According to MGGAC, tetragonal AlCuNi2(100) surface (space group I-4m2) (d_slab = 3.6 Å) has a work function Φ of 4.57 eV.
According to rMS-RPBEl, the (110) surface of C54 TiSi2 (space group Fddd) (8.2 Å film) has a work function Φ of 3.80 eV. When TiSi2 (Fddd) is measured, the work function is 3.95 eV.
According to r²SCAN, orthorhombic TiGe(001) surface (space group Cmcm) (d_slab = 5.5 Å) has a work function Φ of 4.07 eV.
According to r²SCAN, a (010) film of Ni2SnSb (about 10 Å thick (on the ordered crystal's own axes), with Ge for the outermost Sn) has a work function Φ of 4.60 eV.
According to HSE06, monoclinic Sn2Cu3Pd4(100) surface (space group C2/m) (d_slab = 8.0 Å) has a work function Φ of 4.37 eV.
At the EV93 level, the (110) surface of TiPdSi (space group Pnma) (9.7 Å film) shows a work function Φ of 3.62 eV.
According to LDA, a 2D sheet of tetragonal BiPd5Se2 (space group I4/mmm) (3-layer slab) has a work function Φ of 4.85 eV.
According to PBEsol, a film with its surfaces parallel to the (001) planes of Y2GeSb (film thickness ~8 Å, plane indexed on the ordered lattice, Lu replacing the outermost Y atoms) has a work function Φ of 3.71 eV.
At the PBEsol+D4 level, tetragonal UPS(100) surface (space group P4/nmm) (d_slab = 3.7 Å) shows a work function Φ of 4.40 eV.
At the PBEsol level, the (001) surface of FeCu8 (space group I4/mmm) (5.3 Å film) (remark: not the ground state) shows a work function Φ of 4.71 eV.
According to HSE06, tetragonal FeTa5(110) surface (space group P4/mmm) (d_slab = 4.5 Å) (remark: doubtful) has a work function Φ of 4.65 eV.
According to vdW-DF-C09, orthorhombic ordered Hf0.25Ti1.75N(010) surface (space group Imm2) (d_slab = 10.4 Å) has a work function Φ of 3.00 eV.